Relaxed structures from a DFT study of Ge on Ga's site next to Mn on Ga's site in GaN (P63mc)

They can include metastable forms and reference structures, such as a clean host or a free molecule. Learned potentials proposed many of the starting structures, and made any amorphous part.

A periodic cell (Ga76GeMnN78, net moment 5 μB), relaxed in HSE06:
156
Lattice="11.1438 -2.7574 5.1846 -1.592 -8.2721 10.3692 6.3679 -5.5148 -10.3692" pbc="T T T"
N 7.956 -6.431 -8.417
Ga 6.369 -7.36 -7.771
N 6.373 -7.353 -5.823
N 12.747 -7.356 -5.824
N 9.556 -7.349 -5.83
N 4.781 -4.592 -5.839
Ga 6.37 -9.191 -5.173
Ga 4.78 -6.433 -5.19
Ga 7.964 -6.43 -5.191
Ga 11.146 -6.434 -5.185
N 6.364 -9.192 -3.218
N 9.559 -9.186 -3.244
N 12.738 -9.191 -3.232
N 15.921 -9.195 -3.23
N 4.769 -6.426 -3.246
N 7.969 -6.428 -3.247
N 11.147 -6.433 -3.232
N 3.183 -3.673 -3.233
N 6.367 -3.681 -3.226
Ga 4.768 -10.121 -2.607
Ga 7.974 -10.113 -2.587
Ga 11.141 -10.107 -2.587
Ga 14.323 -10.114 -2.589
Ga 9.55 -7.353 -2.594
Ga 12.732 -7.355 -2.59
Ga 15.904 -7.362 -2.597
Ga 6.369 -7.333 -2.589
Ga 4.773 -4.596 -2.587
Ga 7.961 -4.599 -2.585
N 4.669 -10.237 -0.66
N 8.058 -10.163 -0.679
N 6.366 -7.236 -0.681
N 6.303 -12.835 -0.62
N 11.169 -10.109 -0.637
N 14.336 -10.11 -0.641
N 3.193 -7.367 -0.639
N 9.555 -7.35 -0.64
N 12.741 -7.351 -0.638
N 4.759 -4.57 -0.637
N 7.973 -4.575 -0.635
N 11.146 -4.594 -0.634
N 3.171 -1.82 -0.638
Ge 4.755 -11.95 -0.012
Ga 7.98 -11.927 0.002
Ga 11.139 -11.947 -0.006
Ga 14.326 -11.948 -0.003
Mn 6.376 -9.179 0.001
Ga 9.559 -9.198 -0.006
Ga 12.745 -9.191 0.002
Ga 4.786 -6.421 -0.005
Ga 7.954 -6.426 -0.007
Ga 11.142 -6.436 -0.002
Ga 14.329 -6.432 -0.002
Ga 3.175 -3.667 0.001
Ga 6.368 -3.68 -0.004
Ga 1.581 -0.928 0.006
N 4.769 -11.952 1.879
N 9.554 -14.708 1.955
N 7.959 -11.949 1.953
N 11.141 -11.949 1.951
N 14.325 -11.949 1.951
N 3.179 -9.195 1.955
N 9.555 -9.193 1.956
N 12.739 -9.192 1.957
N 1.594 -6.435 1.952
N 4.775 -6.43 1.955
N 7.961 -6.431 1.956
N 11.144 -6.435 1.954
N 3.18 -3.673 1.955
N 6.368 -3.677 1.953
N 9.553 -3.674 1.961
N 6.368 -9.192 2.069
Ga 6.382 -12.869 2.584
Ga 9.552 -12.868 2.591
Ga 12.732 -12.863 2.591
Ga 4.782 -10.086 2.6
Ga 7.957 -10.102 2.605
Ga 11.143 -10.108 2.59
Ga 14.334 -10.109 2.59
Ga 3.19 -7.351 2.589
Ga 6.368 -7.356 2.602
Ga 9.547 -7.356 2.588
Ga 12.736 -7.354 2.59
Ga 1.592 -4.597 2.593
Ga 4.775 -4.597 2.589
Ga 7.957 -4.6 2.588
Ga 11.143 -4.601 2.589
Ga 3.187 -1.838 2.591
Ga 6.368 -1.842 2.589
N 6.359 -12.861 4.529
N 9.545 -12.871 4.545
N 12.712 -12.868 4.545
N 1.59 -10.109 4.548
N 11.147 -10.11 4.547
N 3.186 -7.354 4.546
N 9.55 -7.353 4.547
N 12.737 -7.356 4.545
N 1.592 -4.595 4.547
N 4.777 -4.592 4.544
N 7.963 -4.59 4.546
N 11.143 -4.601 4.546
N 14.368 -15.623 4.568
N 4.764 -10.123 4.553
N 7.971 -10.116 4.566
N 6.367 -7.339 4.566
Ga 12.723 -14.693 5.188
Ga 4.774 -11.951 5.195
Ga 14.308 -11.958 5.188
Ga 7.957 -11.949 5.187
Ga 11.129 -11.945 5.185
Ga 3.182 -9.192 5.188
Ga 6.368 -9.191 5.169
Ga 9.555 -9.191 5.189
Ga 12.744 -9.198 5.182
Ga 1.594 -6.436 5.18
Ga 4.774 -6.43 5.19
Ga 7.959 -6.435 5.189
Ga 11.143 -6.446 5.183
Ga 3.186 -3.673 5.18
Ga 6.366 -3.68 5.186
Ga 9.553 -3.705 5.193
N 12.736 -14.705 7.136
N 7.959 -11.951 7.14
N 11.14 -11.949 7.139
N 3.183 -9.193 7.141
N 6.365 -9.192 7.133
N 9.554 -9.189 7.144
N 1.587 -6.444 7.133
N 4.77 -6.432 7.145
N 7.961 -6.434 7.143
N 11.144 -6.434 7.137
Ga 9.549 -12.868 7.779
Ga 12.731 -12.864 7.781
Ga 1.593 -10.11 7.775
Ga 4.778 -10.112 7.776
Ga 7.957 -10.11 7.77
Ga 11.146 -10.11 7.774
Ga 3.181 -7.354 7.78
Ga 6.364 -7.355 7.773
Ga 9.553 -7.352 7.779
Ga -0.005 -7.347 7.753
N 4.778 -10.111 9.732
N 7.962 -10.105 9.728
N 11.147 -10.112 9.728
N 3.179 -7.373 9.733
N 6.366 -7.354 9.731
N 9.555 -7.348 9.733
Ga 7.964 -11.941 10.368
Ga 11.143 -11.948 10.369
Ga 3.188 -9.198 10.37
Ga 6.368 -9.191 10.366
Ga 9.554 -9.19 10.351
N 11.141 -11.946 12.331
N 6.372 -9.193 12.33
N 9.55 -9.199 12.306
Ga 7.965 -10.11 12.941

A periodic cell (Ga76GeMnN78, charge +2, net moment 3 μB), relaxed in HSE06:
156
Lattice="11.1438 -2.7574 5.1846 -1.592 -8.2721 10.3692 6.3679 -5.5148 -10.3692" pbc="T T T"
N 7.96 -6.447 -8.416
Ga 6.367 -7.369 -7.769
N 6.371 -7.353 -5.82
N 9.561 -7.353 -5.821
N 12.762 -7.353 -5.821
N 4.785 -4.594 -5.842
Ga 6.368 -9.193 -5.2
Ga 4.776 -6.436 -5.19
Ga 7.965 -6.437 -5.189
Ga 11.153 -6.433 -5.184
N 6.371 -9.184 -3.236
N 9.549 -9.191 -3.224
N 12.735 -9.194 -3.228
N 15.918 -9.21 -3.226
N 4.779 -6.431 -3.23
N 7.961 -6.429 -3.231
N 11.147 -6.433 -3.233
N 3.186 -3.676 -3.236
N 6.369 -3.672 -3.241
Ga 4.783 -10.087 -2.621
Ga 7.958 -10.099 -2.619
Ga 11.144 -10.114 -2.596
Ga 14.317 -10.125 -2.587
Ga 12.729 -7.358 -2.59
Ga 15.889 -7.387 -2.599
Ga 6.371 -7.346 -2.622
Ga 9.557 -7.347 -2.599
Ga 4.778 -4.589 -2.599
Ga 7.961 -4.588 -2.598
N 6.29 -12.857 -0.602
N 4.858 -10.051 -0.609
N 7.903 -10.067 -0.62
N 11.127 -10.112 -0.64
N 14.324 -10.111 -0.634
N 6.379 -7.396 -0.623
N 12.738 -7.354 -0.64
N 3.188 -7.344 -0.643
N 9.554 -7.348 -0.643
N 4.785 -4.599 -0.643
N 7.955 -4.596 -0.64
N 11.143 -4.593 -0.637
N 3.18 -1.831 -0.642
Mn 4.774 -11.968 -0.01
Ga 7.954 -11.933 0.018
Ga 11.135 -11.947 0.001
Ga 14.321 -11.949 -0.002
Ga 3.173 -9.159 0.006
Ge 6.382 -9.16 -0.006
Ga 9.571 -9.167 0.007
Ga 12.732 -9.191 -0.002
Ga 4.761 -6.421 0.006
Ga 7.987 -6.417 0.007
Ga 11.152 -6.429 -0.002
Ga 14.329 -6.435 -0.005
Ga 3.186 -3.68 -0.002
Ga 6.368 -3.669 0.002
Ga 1.578 -0.966 0.013
N 4.769 -11.963 1.849
N 3.183 -9.186 1.948
N 6.375 -9.183 1.877
N 9.554 -14.706 1.955
N 11.143 -11.95 1.953
N 7.954 -11.946 1.95
N 14.33 -11.946 1.963
N 9.551 -9.191 1.95
N 12.734 -9.191 1.951
N 1.591 -6.437 1.955
N 4.776 -6.435 1.951
N 7.965 -6.432 1.952
N 11.145 -6.435 1.951
N 3.185 -3.68 1.952
N 6.369 -3.676 1.955
N 9.555 -3.673 1.963
Ga 6.391 -12.899 2.585
Ga 9.561 -12.873 2.595
Ga 12.736 -12.866 2.589
Ga 4.764 -10.091 2.562
Ga 7.981 -10.113 2.594
Ga 11.149 -10.111 2.593
Ga 14.325 -10.1 2.585
Ga 9.559 -7.351 2.598
Ga 12.738 -7.353 2.589
Ga 3.179 -7.343 2.599
Ga 6.371 -7.322 2.592
Ga 1.593 -4.599 2.593
Ga 4.777 -4.59 2.595
Ga 7.959 -4.591 2.594
Ga 11.144 -4.605 2.592
Ga 3.193 -1.849 2.596
Ga 6.371 -1.84 2.592
N 6.365 -12.866 4.524
N 9.559 -12.868 4.544
N 12.762 -12.869 4.547
N 1.593 -10.11 4.547
N 4.784 -10.12 4.501
N 7.955 -10.11 4.531
N 11.147 -10.113 4.545
N 3.184 -7.353 4.55
N 6.366 -7.362 4.532
N 9.551 -7.36 4.547
N 12.741 -7.354 4.543
N 4.78 -4.595 4.548
N 7.961 -4.601 4.547
N 11.142 -4.614 4.546
N 14.4 -15.64 4.593
N 1.595 -4.597 4.552
Ga 12.731 -14.69 5.204
Ga 4.778 -11.95 5.179
Ga 7.963 -11.95 5.178
Ga 11.148 -11.946 5.186
Ga 3.186 -9.194 5.175
Ga 6.368 -9.196 5.181
Ga 9.553 -9.196 5.185
Ga 12.731 -9.187 5.186
Ga 11.145 -6.454 5.188
Ga 1.59 -6.434 5.183
Ga 4.776 -6.434 5.184
Ga 7.959 -6.445 5.185
Ga 3.188 -3.677 5.184
Ga 6.371 -3.681 5.19
Ga 9.555 -3.729 5.202
N 12.738 -14.707 7.141
N 11.147 -11.95 7.138
N 7.959 -11.95 7.13
N 3.186 -9.192 7.13
N 6.364 -9.195 7.13
N 9.549 -9.197 7.138
N 4.772 -6.437 7.139
N 7.954 -6.442 7.137
N 11.143 -6.442 7.142
N 1.581 -6.43 7.159
Ga -0.014 -7.351 7.741
Ga 9.552 -12.866 7.774
Ga 12.73 -12.866 7.783
Ga 1.596 -10.112 7.769
Ga 4.776 -10.109 7.776
Ga 7.957 -10.112 7.773
Ga 11.142 -10.111 7.778
Ga 3.184 -7.356 7.769
Ga 6.363 -7.359 7.776
Ga 9.547 -7.359 7.774
N 4.77 -10.102 9.732
N 7.955 -10.11 9.733
N 11.142 -10.109 9.739
N 6.356 -7.353 9.735
N 9.547 -7.351 9.733
N 3.147 -7.338 9.729
Ga 7.961 -11.947 10.367
Ga 11.143 -11.949 10.367
Ga 3.178 -9.189 10.372
Ga 6.365 -9.191 10.371
Ga 9.547 -9.188 10.356
N 11.141 -11.943 12.334
N 6.377 -9.194 12.339
N 9.548 -9.174 12.333
Ga 7.968 -10.111 12.939

A periodic cell (Ga76GeMnN78, charge +2, net moment 3 μB), relaxed in HSE06:
156
Lattice="11.1438 -2.7574 5.1846 -1.592 -8.2721 10.3692 6.3679 -5.5148 -10.3692" pbc="T T T"
N 7.959 -6.436 -8.416
Ga 6.368 -7.363 -7.77
N 6.37 -7.354 -5.816
N 9.555 -7.351 -5.82
N 12.747 -7.354 -5.825
N 4.786 -4.594 -5.833
Ga 6.361 -9.194 -5.197
Ga 4.778 -6.436 -5.185
Ga 7.962 -6.435 -5.186
Ga 11.147 -6.432 -5.186
N 6.351 -9.196 -3.221
N 9.544 -9.189 -3.219
N 12.734 -9.191 -3.227
N 15.921 -9.197 -3.228
N 4.785 -6.438 -3.218
N 7.959 -6.433 -3.223
N 11.147 -6.431 -3.234
N 3.192 -3.679 -3.232
N 6.37 -3.671 -3.239
Ga 4.762 -10.129 -2.623
Ga 7.95 -10.099 -2.63
Ga 11.144 -10.112 -2.596
Ga 14.321 -10.117 -2.589
Ga 6.375 -7.356 -2.615
Ga 12.732 -7.354 -2.591
Ga 15.895 -7.373 -2.59
Ga 9.56 -7.344 -2.595
Ga 4.782 -4.592 -2.596
Ga 7.962 -4.587 -2.597
N 6.304 -12.844 -0.62
N 4.773 -10.216 -0.609
N 7.904 -10.051 -0.605
N 11.128 -10.106 -0.64
N 14.327 -10.11 -0.633
N 3.203 -7.374 -0.639
N 6.418 -7.401 -0.592
N 12.743 -7.353 -0.639
N 9.566 -7.338 -0.641
N 4.789 -4.61 -0.639
N 7.962 -4.588 -0.642
N 11.147 -4.589 -0.64
N 3.182 -1.831 -0.643
Ge 4.76 -11.98 -0.004
Ga 7.943 -11.953 0.016
Ga 14.321 -11.95 -0.004
Ga 11.135 -11.944 -0.001
Mn 6.38 -9.177 -0.014
Ga 9.579 -9.152 0.012
Ga 12.736 -9.189 -0.001
Ga 4.761 -6.431 0.018
Ga 8.005 -6.405 0.014
Ga 11.163 -6.422 0
Ga 14.333 -6.434 -0.001
Ga 3.189 -3.679 0
Ga 6.371 -3.67 0.002
Ga 1.587 -0.952 0.008
N 6.374 -9.173 1.846
N 4.773 -11.959 1.879
N 7.952 -11.943 1.949
N 3.18 -9.192 1.947
N 9.549 -14.702 1.952
N 14.327 -11.954 1.963
N 11.139 -11.947 1.951
N 9.56 -9.183 1.952
N 12.742 -9.193 1.953
N 1.596 -6.436 1.953
N 4.777 -6.432 1.956
N 7.976 -6.422 1.956
N 11.153 -6.433 1.953
N 3.185 -3.676 1.953
N 6.369 -3.675 1.954
N 9.557 -3.674 1.958
Ga 6.381 -12.885 2.595
Ga 9.558 -12.871 2.593
Ga 12.728 -12.869 2.586
Ga 4.754 -10.109 2.562
Ga 7.995 -10.112 2.584
Ga 11.155 -10.111 2.594
Ga 14.33 -10.111 2.587
Ga 12.744 -7.354 2.591
Ga 3.18 -7.348 2.599
Ga 6.381 -7.307 2.584
Ga 9.567 -7.343 2.601
Ga 1.594 -4.597 2.594
Ga 4.776 -4.585 2.596
Ga 7.962 -4.582 2.595
Ga 11.148 -4.599 2.589
Ga 3.188 -1.842 2.595
Ga 6.365 -1.838 2.589
N 6.364 -12.866 4.533
N 9.55 -12.865 4.541
N 12.733 -12.873 4.542
N 1.597 -10.111 4.546
N 4.79 -10.112 4.5
N 7.956 -10.104 4.522
N 11.149 -10.111 4.544
N 3.185 -7.352 4.548
N 6.371 -7.356 4.525
N 9.556 -7.352 4.548
N 12.747 -7.359 4.546
N 4.777 -4.593 4.549
N 7.963 -4.588 4.547
N 11.145 -4.602 4.546
N 14.374 -15.613 4.565
N 1.592 -4.595 4.555
Ga 12.721 -14.698 5.192
Ga 14.299 -11.954 5.191
Ga 4.78 -11.947 5.181
Ga 7.959 -11.946 5.177
Ga 11.137 -11.945 5.185
Ga 3.188 -9.192 5.174
Ga 6.371 -9.188 5.179
Ga 9.556 -9.189 5.182
Ga 12.74 -9.195 5.185
Ga 1.591 -6.433 5.182
Ga 4.777 -6.432 5.181
Ga 7.964 -6.434 5.183
Ga 11.152 -6.446 5.188
Ga 3.185 -3.675 5.184
Ga 6.367 -3.676 5.189
Ga 9.556 -3.709 5.196
N 12.739 -14.707 7.136
N 7.959 -11.947 7.128
N 11.145 -11.948 7.136
N 3.188 -9.19 7.128
N 6.366 -9.19 7.126
N 9.551 -9.194 7.134
N 4.774 -6.433 7.135
N 7.956 -6.435 7.135
N 11.145 -6.437 7.142
N 1.583 -6.428 7.158
Ga -0.009 -7.358 7.749
Ga 9.551 -12.864 7.773
Ga 12.725 -12.869 7.782
Ga 1.599 -10.112 7.768
Ga 4.778 -10.107 7.774
Ga 7.958 -10.109 7.77
Ga 11.144 -10.11 7.774
Ga 3.186 -7.354 7.766
Ga 6.366 -7.354 7.774
Ga 9.549 -7.355 7.771
N 4.769 -10.103 9.729
N 7.954 -10.107 9.726
N 11.146 -10.108 9.732
N 9.545 -7.353 9.731
N 3.151 -7.332 9.727
N 6.355 -7.35 9.731
Ga 9.549 -9.193 10.349
Ga 7.966 -11.942 10.365
Ga 11.148 -11.947 10.365
Ga 3.18 -9.187 10.37
Ga 6.364 -9.189 10.366
N 11.148 -11.947 12.328
N 6.369 -9.194 12.328
N 9.549 -9.198 12.316
Ga 7.959 -10.113 12.935

A periodic cell (Ga76GeMnN78, charge +1, net moment 4 μB), relaxed in HSE06:
156
Lattice="11.1438 -2.7574 5.1846 -1.592 -8.2721 10.3692 6.3679 -5.5148 -10.3692" pbc="T T T"
N 7.956 -6.436 -8.415
Ga 6.368 -7.362 -7.767
N 6.371 -7.356 -5.814
N 9.553 -7.352 -5.818
N 12.747 -7.354 -5.823
N 4.784 -4.59 -5.838
Ga 6.368 -9.193 -5.171
Ga 9.551 -9.191 -5.178
Ga 4.78 -6.432 -5.185
Ga 7.96 -6.434 -5.181
Ga 11.145 -6.434 -5.183
N 6.362 -9.194 -3.198
N 9.548 -9.194 -3.222
N 12.737 -9.191 -3.23
N 15.923 -9.194 -3.229
N 4.775 -6.428 -3.231
N 7.956 -6.433 -3.225
N 11.143 -6.435 -3.23
N 3.184 -3.674 -3.236
N 6.368 -3.674 -3.239
Ga 4.76 -10.124 -2.611
Ga 7.966 -10.118 -2.582
Ga 11.146 -10.112 -2.591
Ga 14.324 -10.114 -2.59
Ga 9.551 -7.353 -2.589
Ga 12.731 -7.355 -2.591
Ga 15.902 -7.364 -2.596
Ga 6.361 -7.34 -2.583
Ga 4.775 -4.588 -2.593
Ga 7.96 -4.591 -2.593
N 6.306 -12.842 -0.621
N 4.72 -10.21 -0.634
N 8.002 -10.149 -0.612
N 11.158 -10.113 -0.639
N 14.335 -10.109 -0.638
N 3.188 -7.363 -0.64
N 9.55 -7.354 -0.636
N 12.739 -7.352 -0.64
N 6.35 -7.298 -0.613
N 4.765 -4.574 -0.64
N 7.964 -4.584 -0.64
N 11.145 -4.594 -0.638
N 3.174 -1.822 -0.642
Ge 4.763 -11.955 -0.015
Ga 7.977 -11.961 0.009
Ga 11.141 -11.951 -0.005
Ga 14.325 -11.948 -0.003
Mn 6.41 -9.165 -0.008
Ga 9.573 -9.191 0.004
Ga 12.743 -9.191 -0.001
Ga 4.757 -6.408 0.005
Ga 7.966 -6.418 0.003
Ga 11.145 -6.434 -0.002
Ga 14.328 -6.432 -0.004
Ga 3.175 -3.667 0.001
Ga 6.367 -3.675 -0.001
Ga 1.581 -0.939 0.007
N 4.776 -11.951 1.874
N 3.182 -9.189 1.946
N 6.394 -9.175 1.908
N 9.551 -14.71 1.956
N 7.96 -11.956 1.954
N 11.14 -11.95 1.95
N 14.325 -11.949 1.957
N 9.565 -9.189 1.955
N 12.74 -9.191 1.954
N 1.591 -6.433 1.954
N 4.77 -6.425 1.957
N 7.969 -6.424 1.955
N 11.147 -6.433 1.952
N 3.178 -3.673 1.956
N 6.367 -3.677 1.954
N 9.554 -3.673 1.959
Ga 6.382 -12.88 2.589
Ga 9.558 -12.875 2.595
Ga 12.73 -12.866 2.588
Ga 4.774 -10.092 2.559
Ga 7.987 -10.114 2.583
Ga 11.152 -10.111 2.593
Ga 14.329 -10.107 2.589
Ga 9.557 -7.35 2.592
Ga 12.738 -7.353 2.59
Ga 3.181 -7.346 2.593
Ga 6.373 -7.322 2.581
Ga 1.59 -4.596 2.598
Ga 4.772 -4.587 2.596
Ga 7.96 -4.589 2.591
Ga 11.145 -4.6 2.588
Ga 3.186 -1.841 2.598
Ga 6.367 -1.841 2.591
N 6.361 -12.866 4.532
N 9.547 -12.87 4.545
N 12.721 -12.869 4.543
N 1.595 -10.109 4.543
N 4.786 -10.112 4.506
N 7.959 -10.109 4.532
N 11.144 -10.111 4.546
N 3.185 -7.353 4.546
N 6.369 -7.352 4.533
N 9.551 -7.352 4.546
N 12.737 -7.355 4.545
N 4.776 -4.592 4.55
N 7.963 -4.587 4.547
N 11.143 -4.601 4.545
N 14.374 -15.613 4.566
N 1.59 -4.595 4.556
Ga 12.722 -14.693 5.189
Ga 14.304 -11.951 5.182
Ga 4.778 -11.945 5.181
Ga 7.957 -11.948 5.178
Ga 11.132 -11.945 5.185
Ga 3.189 -9.192 5.172
Ga 6.371 -9.189 5.175
Ga 9.552 -9.19 5.182
Ga 12.735 -9.193 5.184
Ga 1.592 -6.435 5.185
Ga 4.776 -6.432 5.182
Ga 7.961 -6.434 5.182
Ga 11.144 -6.444 5.186
Ga 6.366 -3.677 5.188
Ga 9.556 -3.703 5.194
N 12.737 -14.705 7.135
N 7.958 -11.949 7.131
N 11.142 -11.949 7.138
N 3.188 -9.196 7.127
N 6.366 -9.192 7.127
N 9.55 -9.191 7.137
N 1.588 -6.439 7.149
N 4.775 -6.435 7.136
N 7.959 -6.434 7.136
N 11.143 -6.435 7.141
Ga 9.549 -12.867 7.775
Ga 12.731 -12.865 7.778
Ga 1.596 -10.11 7.769
Ga 4.778 -10.11 7.774
Ga 7.958 -10.111 7.77
Ga 11.143 -10.11 7.774
Ga -0.006 -7.354 7.752
Ga 3.188 -7.36 7.771
Ga 6.367 -7.355 7.773
Ga 9.551 -7.353 7.777
N 4.778 -10.111 9.729
N 7.959 -10.108 9.727
N 11.146 -10.111 9.731
N 3.178 -7.37 9.727
N 6.366 -7.354 9.73
N 9.553 -7.35 9.736
Ga 7.963 -11.944 10.366
Ga 11.144 -11.949 10.365
Ga 3.187 -9.201 10.371
Ga 6.368 -9.192 10.366
Ga 9.552 -9.192 10.352
N 11.144 -11.947 12.327
N 6.371 -9.194 12.329
N 9.55 -9.197 12.313
Ga 7.962 -10.111 12.938
